YPt (Cmcm) by DFT-PBEsol -> minimum eigenvalue of the electron-phonon resistivity tensor ρe-ph at 300 K 10.89 μΩ cm, ratio of the resistivity along the least conductive direction to that along the most conductive 2.40, phonon contribution to the electrical resistivity at 77 K (Ziman formula) 2.90 μΩ cm, temperature coefficient of the phonon-limited resistivity at 300 K 0.35 % per K, Drude transport lifetime τtr at T = 300 K 13.4 fs, plasma frequency (PBEsol) 4.98 eV
ScTaOs₂ (Fm3̄m) by DFT-PBEsol -> minimum eigenvalue of the electron-phonon resistivity tensor ρe-ph at 300 K 4.85 μΩ cm, ratio of the resistivity along the least conductive direction to that along the most conductive 1.00, phonon contribution to the electrical resistivity at 77 K (Ziman formula) 0.66 μΩ cm, temperature coefficient of the phonon-limited resistivity at 300 K 0.37 % per K, Drude transport lifetime τtr at T = 300 K 99.4 fs, plasma frequency (PBEsol) 3.18 eV
LiPd₂Ag₂ (R3̄m) by DFT-r2SCAN -> minimum eigenvalue of the electron-phonon resistivity tensor ρe-ph at 300 K 2.95 μΩ cm, ratio of the resistivity along the least conductive direction to that along the most conductive 2.90, r2SCAN electron-phonon resistivity at 77 K in the Ziman approximation 0.64 μΩ cm, r2SCAN relative temperature coefficient of the electron-phonon resistivity, d(ln ρ)/dT, at 300 K 0.36 % per K, Drude relaxation time at 300 K (r2SCAN) 33.2 fs, intraband plasma energy at the r2SCAN level 6.25 eV
YCoGa₂ (Cmcm) by DFT-PBEsol -> minimum eigenvalue of the electron-phonon resistivity tensor ρe-ph at 300 K 37.92 μΩ cm, ratio of the resistivity along the least conductive direction to that along the most conductive 1.92, phonon contribution to the electrical resistivity at 77 K (Ziman formula) 8.95 μΩ cm, temperature coefficient of the phonon-limited resistivity at 300 K 0.36 % per K, Drude transport lifetime τtr at T = 300 K 6.9 fs, plasma frequency (PBEsol) 3.71 eV
LiZnGe (P-6m2) by DFT-r2SCAN -> minimum eigenvalue of the electron-phonon resistivity tensor ρe-ph at 300 K 13.99 μΩ cm, ratio of the resistivity along the least conductive direction to that along the most conductive 3.76, r2SCAN electron-phonon resistivity at 77 K in the Ziman approximation 2.84 μΩ cm, r2SCAN relative temperature coefficient of the electron-phonon resistivity, d(ln ρ)/dT, at 300 K 0.367 % per K, Drude relaxation time at 300 K (r2SCAN) 16.1 fs, intraband plasma energy at the r2SCAN level 4.06 eV
La₂IrI (P3̄m1) by DFT-PBEsol -> minimum eigenvalue of the electron-phonon resistivity tensor ρe-ph at 300 K 48.27 μΩ cm, ratio of the resistivity along the least conductive direction to that along the most conductive 6.22, phonon contribution to the electrical resistivity at 77 K (Ziman formula) 14.79 μΩ cm, temperature coefficient of the phonon-limited resistivity at 300 K 0.34 % per K, Drude transport lifetime τtr at T = 300 K 13.2 fs, plasma frequency (PBEsol) 2.35 eV
ordered ScTe₀.₅Se₀.₅ (P6̄m2) by DFT-PBEsol -> minimum eigenvalue of the electron-phonon resistivity tensor ρe-ph at 300 K 38.81 μΩ cm, ratio of the resistivity along the least conductive direction to that along the most conductive 1.29, phonon contribution to the electrical resistivity at 77 K (Ziman formula) 7.13 μΩ cm, temperature coefficient of the phonon-limited resistivity at 300 K 0.36 % per K, Drude transport lifetime τtr at T = 300 K 11.8 fs, plasma frequency (PBEsol) 3.01 eV
NbRe (Pm3̄m) by DFT-PBEsol -> minimum eigenvalue of the electron-phonon resistivity tensor ρe-ph at 300 K 4.01 μΩ cm, ratio of the resistivity along the least conductive direction to that along the most conductive 1.00, 300 K nanowire resistivity for a square cross section 8 nm on a side 19.1 μΩ cm
NaZn₄SnAs₂ (R3̄m) by DFT-PBEsol -> minimum eigenvalue of the electron-phonon resistivity tensor ρe-ph at 300 K 28.02 μΩ cm, ratio of the resistivity along the least conductive direction to that along the most conductive 62.68, phonon contribution to the electrical resistivity at 77 K (Ziman formula) 9.43 μΩ cm, temperature coefficient of the phonon-limited resistivity at 300 K 0.34 % per K, Drude transport lifetime τtr at T = 300 K 7.5 fs, plasma frequency (PBEsol) 3.94 eV
KTi₂CO₂ (P3̄m1) by DFT-r2SCAN -> minimum eigenvalue of the electron-phonon resistivity tensor ρe-ph at 300 K 23.18 μΩ cm, ratio of the resistivity along the least conductive direction to that along the most conductive 87.62, r2SCAN electron-phonon resistivity at 77 K in the Ziman approximation 1.87 μΩ cm, r2SCAN relative temperature coefficient of the electron-phonon resistivity, d(ln ρ)/dT, at 300 K 0.464 % per K, Drude relaxation time at 300 K (r2SCAN) 10.1 fs, intraband plasma energy at the r2SCAN level 3.74 eV
MgCuGe (P4/nmm) by DFT-PBEsol -> minimum eigenvalue of the electron-phonon resistivity tensor ρe-ph at 300 K 7.40 μΩ cm, ratio of the resistivity along the least conductive direction to that along the most conductive 1.67, phonon contribution to the electrical resistivity at 77 K (Ziman formula) 1.33 μΩ cm, temperature coefficient of the phonon-limited resistivity at 300 K 0.36 % per K, Drude transport lifetime τtr at T = 300 K 15.7 fs, plasma frequency (PBEsol) 6.04 eV
CaGa2 (Imma) by DFT-PBEsol -> minimum eigenvalue of the electron-phonon resistivity tensor ρe-ph at 300 K 24.94 μΩ cm, ratio of the resistivity along the least conductive direction to that along the most conductive 1.75, phonon contribution to the electrical resistivity at 77 K (Ziman formula) 5.30 μΩ cm, temperature coefficient of the phonon-limited resistivity at 300 K 0.36 % per K, Drude transport lifetime τtr at T = 300 K 12.1 fs, plasma frequency (PBEsol) 3.62 eV
SrIn₂ (P6₃/mmc) by DFT-r2SCAN -> minimum eigenvalue of the electron-phonon resistivity tensor ρe-ph at 300 K 34.99 μΩ cm, ratio of the resistivity along the least conductive direction to that along the most conductive 2.26, r2SCAN electron-phonon resistivity at 77 K in the Ziman approximation 8.75 μΩ cm, r2SCAN relative temperature coefficient of the electron-phonon resistivity, d(ln ρ)/dT, at 300 K 0.345 % per K, Drude relaxation time at 300 K (r2SCAN) 43.8 fs, intraband plasma energy at the r2SCAN level 1.61 eV
LaSn (Cmcm) by DFT-r2SCAN -> minimum eigenvalue of the electron-phonon resistivity tensor ρe-ph at 300 K 31.81 μΩ cm, ratio of the resistivity along the least conductive direction to that along the most conductive 5.81, r2SCAN electron-phonon resistivity at 77 K in the Ziman approximation 12.37 μΩ cm, r2SCAN relative temperature coefficient of the electron-phonon resistivity, d(ln ρ)/dT, at 300 K 0.345 % per K, Drude relaxation time at 300 K (r2SCAN) 9.6 fs, intraband plasma energy at the r2SCAN level 2.89 eV
PrPd₂Si₂ (I4/mmm) by DFT-r2SCAN -> minimum eigenvalue of the electron-phonon resistivity tensor ρe-ph at 300 K 8.90 μΩ cm
ordered Mg₀.₅Zn₀.₅Pt (I4/mmm) by DFT-PBEsol -> minimum eigenvalue of the electron-phonon resistivity tensor ρe-ph at 300 K 2.55 μΩ cm, ratio of the resistivity along the least conductive direction to that along the most conductive 1.58, phonon contribution to the electrical resistivity at 77 K (Ziman formula) 0.63 μΩ cm, temperature coefficient of the phonon-limited resistivity at 300 K 0.35 % per K, Drude transport lifetime τtr at T = 300 K 28.2 fs, plasma frequency (PBEsol) 7.18 eV